Calculated properties

We ran r2SCAN on chlorine incorporated on the sulfur sublattice (3-fold site) in Hf₅S₈ (No. 166) (1-in-16 replacement) and found that its a is 7.179 angstrom, its unit-cell edge length c is 17.72 angstrom, its mean dopant-site bond length (CN = 3) is 2.660 angstrom and its ΔV_atom/V_atom is 0.209 %. We ran HSE06 on BaLu₂O₄ (No. 141) and found that its a is 6.933 angstrom and its unit-cell edge length c is 9.798 angstrom. When tellurium incorporated on the phosphorus sublattice (site 2 of 6) in Ga₂B₂P₃Sb (No. 1) (1-in-12 replacement) is calculated with r2SCAN, the a is 3.723 angstrom, the cell length b is 8.300 angstrom, the unit-cell edge length c is 9.651 angstrom, the mean separation between the doped site and its nearest neighbour (NN) is 2.292 angstrom and the ΔV_atom/V_atom is 2.768 %. When antimony incorporated on the gallium sublattice in Ta₂GaC MAX phase (1-in-8 replacement) is calculated with r2SCAN, the a is 3.129 angstrom, the unit-cell edge length c is 13.55 angstrom, the mean dopant-site bond length (CN = 12) is 2.992 angstrom and the ΔV_atom/V_atom is 1.387 %. We ran r2SCAN on iron incorporated on the gallium sublattice (site 1 of 3) in ordered Ga₀.₈₇₅Al₀.₁₂₅As (No. 42) (1-in-21 replacement) and found that its a is 8.015 angstrom, its cell length b is 16.02 angstrom, its unit-cell edge length c is 11.33 angstrom, its mean dopant-site bond length (CN = 4) is 2.429 angstrom and its ΔV_atom/V_atom is -0.064 %. We ran r2SCAN on aluminum incorporated on the gallium sublattice (site 3 of 3) in FeIr₆Ga₅ (No. 12) (1-in-10 replacement) and found that its a is 7.380 angstrom, its cell length b is 12.82 angstrom, its unit-cell edge length c is 4.270 angstrom, its mean dopant-site bond length (CN = 8) is 2.608 angstrom and its ΔV_atom/V_atom is -0.246 %. When magnesium incorporated on the copper sublattice in SrCuO₂ (No. 63) (1-in-8 replacement) is calculated with r2SCAN, the a is 3.581 angstrom, the cell length b is 16.27 angstrom, the unit-cell edge length c is 3.929 angstrom, the mean dopant-site bond length (CN = 4) is 1.971 angstrom and the ΔV_atom/V_atom is 0.379 %. We ran r2SCAN on Pd substituting for Pb in rock-salt PbSe (Fm-3m) (1 in 16) and found that its a is 6.129 angstrom, its mean dopant-site bond length (CN = 6) is 2.822 angstrom and its ΔV_atom/V_atom is -2.338 %.